DFT results

When vacancy-assisted antimony migration in TaB2 (space group P6/mmm) (on the Ta sublattice, in a pair with one Ta vacancy) is calculated with PBEsol on r²SCAN geometries (remark: the same calculation in r2SCAN missed its lab check), the activation energy of diffusion at a fixed vacancy concentration is 5.39 eV.
When one Se atom on free-standing graphene with a divacancy whose 4 rim atoms each carry one H (in the landing configuration) is calculated with r²SCAN+rVV10, the harmonic wavenumber of the guest with the sheet held still (highest mode) is 226 cm-1, the harmonic wavenumber of the guest with the sheet held still (2nd highest mode) is 113 cm-1 and the harmonic wavenumber of the guest with the sheet held still (3rd highest mode) is 106 cm-1.
We ran r²SCAN on r²SCAN+rVV10 geometries on an O atom (bonded to 3 W of the surface) of reacted HCOOH (split into CH2O (on W) and O (on W)) on O-covered W(110) (0.50 ML, threefold sites, 2×1) (surface concentration Γ = 0.88 nm⁻²) (remark: other products may be lower) and found that its Bader charge of O (ground state) is -1.09 e, its Bader charge of O (with the core hole, counting its charge) is -0.75 e and its adsorbate's gain of Bader electrons with the core hole (which overstates the charge transfer) is 0.67.
We ran DD-PBE0 + transition-state theory with r²SCAN prefactors on O interstitial defect in amorphous InGaZnO4, cooling rate = 270 K/ps (average over sites) (remark: a learned potential made the glass; not checked against measurements; it may sooner change its charge at most sites; a lower hop is often missed) and found that its log10 of the lowest-barrier hop's rate per second (charge 0, the O-O bond passes to another pair of O, at 100 °C) is -7.0, its log10 of the lowest-barrier hop's rate per second (charge 0, the O-O bond passes to another pair of O, at 250 °C) is -1.3 and its log10 of the lowest-barrier hop's rate per second (charge 0, the O-O bond passes to another pair of O, at 400 °C) is 1.9.
When interstitial nitrogen near the interface of SiO2 on Si3N4 (5.6 Å into the amorphous SiO2 from interface 1, bonded to 1 O + 1 Si at charge 0, bonded to 1 O + 2 Si at charge -1, Fermi level at the VBM of amorphous Si3N4, against N2 molecules) is calculated with DFT-r2SCAN (remark: one site in one model; not checked against measurements), the formation energy (charge 0) is 3.86 eV and the formation energy (charge -1) is 5.78 eV.
We ran HSE06 on r²SCAN geometries on an H atom (of a hydroxyl; nearest O at 0.970 and 2.16 Å; its O has Zn at 2.18 Å (which has 5 O), In at 2.27 Å (6 O), In at 2.37 Å (6 O)) at interstitial H (charge -1; as a hydroxyl; nearest metals In at 2.4 Å, Zn at 2.5 Å, In at 2.7 Å, In at 2.9 Å and In at 2.9 Å) in amorphous In-Zn oxide (In:Zn = 5:1) (remark: such values missed their lab check, which had only other elements; a learned potential made the glass; it may ionize in a larger cell; metals trap two of the electrons, and in HSE06 such forms are almost never as stable as charge +1) and found that its quadrupole coupling C_Q of ²H is 0.284 MHz and its field-gradient asymmetry η is 0.02.
When a Zn atom (bonded to 4 O; 2.49 Å from the defect) at interstitial H (charge -1; as a hydroxyl; nearest metals Zn at 2.4 Å, Zn at 2.4 Å, Zn at 2.5 Å, Zn at 2.6 Å and Ga at 2.7 Å) in amorphous gallium zinc oxide with an atomic Ga:Zn ratio of 1:1 is calculated with DFT-r2SCAN (remark: such values missed their lab check; a learned potential made the glass; metals trap two of the electrons; includes a lasting rearrangement of the glass), the quadrupole coupling C_Q of ⁶⁷Zn is 19.6 MHz and the field-gradient asymmetry η is 0.59.
When Cd_i in Ti2N (space group P42/mnm) is calculated with RPBE on r²SCAN geometries (remark: not checked against measurements), the solution energy (against bulk Cd) is 6.30 eV.